DFT results

When HfSiO4 (space group Cmmm) (-1.2% biaxial strain in the (010) plane) is calculated with MACE-MPA-0 (machine-learned potential), the strain energy is 6.621 meV/atom and the direction-averaged in-plane stress σip (positive for tension) is -8.943 GPa.

We ran DFT-PBEsol on In4AlAsSb4 (space group #160) (-1.5% (0001) biaxial strain) and found that its strain energy is 4.526 meV/atom and its direction-averaged in-plane stress σip (positive for tension) is -1.518 GPa.

We ran BEEF-vdW on GeSiO4 (space group I41md) (+3% biaxial strain in the (001) plane, other dimensions held) and found that its strain energy is 18.33 meV/atom and its direction-averaged in-plane stress σip (positive for tension) is 10.43 GPa.

We ran BEEF-vdW on Sb4S3 (space group #166) (+2% (0001) biaxial strain) and found that its strain energy is 4.175 meV/atom and its direction-averaged in-plane stress σip (positive for tension) is 1.277 GPa.

When fergusonite yttrium niobate ((010) in-plane biaxial strain of -2.25%, no out-of-plane cell relaxation) is calculated with DFT-r2SCAN, the strain energy is 17.84 meV/atom and the direction-averaged in-plane stress σip (positive for tension) is -10.41 GPa.

We ran DFT-PBEsol on pseudobrookite magnesium dititanate (+0.8% (010) biaxial strain) and found that its strain energy is 1.148 meV/atom and its direction-averaged in-plane stress σip (positive for tension) is 2.265 GPa.

When RbYS2 (space group #166) (shear strain of +3.6% between the [11-20] and [0001] directions) is calculated with PET-OMAD-S (machine-learned potential), the strain energy is 2.945 meV/atom and the shear stress σs is 1.015 GPa.

We ran DFT-PBEsol on Al3B2Sb5 (space group I-4m2) (-4.5% biaxial strain in the (001) plane, other dimensions held) (remark: doubtful: two programs disagree under PBEsol) and found that its strain energy is 52.13 meV/atom.